DFT results

MgPo (F-43m) was studied in PET-MAD-S 1.6 (machine-learned potential), where its average volume per atom equals 36.6 Å^3/atom.
Within PBEsol, SrInBi (P3m1) is found to have an E_f of -0.51 eV/atom.
Within r2SCAN+SOC, SnHg4Se4Te (I-4m2) is found to have a computed band-gap energy of 0.00 eV.
Within LDA, VMo2AlC2 (P63/mmc) (remark: doubtful: it includes the strain energy of another functional's geometry) is found to have an E_f of -0.34 eV/atom.
GaBrI2 (P-1) was studied in HSE06+D3, where its a equals 7.212 Å, its b lattice parameter equals 7.669 Å, its c-axis lattice parameter equals 7.813 Å, its calculated density equals 3.922 g/cm3, its avg. NN distance rNN equals 2.429 Å and its minimum distance from Br to its nearest neighbors equals 2.288 Å.
Within PBE0, B3 MgSe (under biaxial strain of -2.25% in the (110) plane) is found to have a computed band-gap energy of 4.26 eV. In experiments on unstrained MgSe (zincblende, F-43m), the band gap is 4.0 eV.
Within r2SCAN-L, Y2WMo (P4mm) is found to have a density of states within about 0.2 eV of the Fermi energy of 1.004 states/eV per atom and a Fermi-surface average of vF of 3.128 10⁵ m/s.
Ga4AlBN2As4 (Cm) was studied in HSE06, where its computed band-gap energy equals 0.00 eV.